Simulation summary

Q: What does DD-r2SCANH give for cubic Pt3PdHf4Ge4 (No. 215)?
A: The calculated bandgap energy is 1.25 eV.